Calculated properties

When Ga5As2Sb3 (I-4m2) (uniaxial strain ∥ [110]: +2.4%) is calculated with GAM, the ΔE vs. the undeformed cell is 2.770 meV per atom and the uniaxial stress (+ tensile, − compressive) is 1.442 GPa.

When zinc-blende mercuric sulfide (uniaxial strain ∥ [110]: +2.4%) is calculated with AM05, the ΔE vs. the undeformed cell is 2.043 meV per atom and the uniaxial stress (+ tensile, − compressive) is 1.055 GPa.

We ran WC on Mg3Hg2STe4 (R3m) (+3% uniaxial strain along [1-100]) and found that its ΔE vs. the undeformed cell is 3.462 meV per atom and its uniaxial stress (+ tensile, − compressive) is 1.171 GPa.

When cesium uranyl tetrachloride (Cs2UO2Cl4) (C2/m) (biaxially strained by +1.5% in the (010) plane) is calculated with r²SCAN+SOC, the ΔE vs. the undeformed cell is 1.077 meV per atom and the average in-plane stress (tensile positive) is 0.383 GPa.

We ran GGA-PBEsol on Cu2TiSe2Te (Imm2) (+3% biaxial strain in the (001) plane) and found that its ΔE vs. the undeformed cell is 6.546 meV per atom and its average in-plane stress (tensile positive) is 1.622 GPa.

When tetragonal lanthanum orthovanadate (uniaxial strain ∥ [100]: -2%) is calculated with SevenNet-l3i5 (machine-learned potential), the ΔE vs. the undeformed cell is 2.925 meV per atom and the uniaxial stress (+ tensile, − compressive) is -3.073 GPa.

When SrAg2GeS4 (Pmn21) (biaxially strained by +1.5% in the (100) plane) is calculated with PET-OMat-S+D3(BJ) (machine-learned potential) (remark: doubtful: it relaxed to a cell whose proportions differ from the given one's by over 8%), the ΔE vs. the undeformed cell is 1.106 meV per atom and the average in-plane stress (tensile positive) is 0.486 GPa.

We ran PET-OMat-S+D3(BJ) (machine-learned potential) on Ca3YNP2 (Immm) (uniaxial strain ∥ [001]: -1.5%) and found that its ΔE vs. the undeformed cell is 2.204 meV per atom and its uniaxial stress (+ tensile, − compressive) is -2.187 GPa.